DFT results

Boltzmann equation in r2SCAN+U predicts that ScWO4 (space group Cmmm) (remark: without scattering by spins) has a ratio of the best direction's lattice thermal conductivity to the worst's at 300 K by the Boltzmann equation in r2SCAN+U of 2.26, a lattice thermal conductivity in its worst direction at 300 K by the Boltzmann equation in r2SCAN+U of 14.11 W/(m K), a mean lattice thermal conductivity at 300 K by the Boltzmann equation in r2SCAN+U of 20.72 W/(m K) and a mean lattice thermal conductivity in r2SCAN+U at 300 K in grains of 20 nm of 8.09 W/(m K). r2SCAN predicts that ScFeAl (space group Amm2) (no spin) has a density of 4.60 g/cm³, a cohesive energy of 4.25 eV/atom and a states at Fermi level of 1.487 per eV per atom.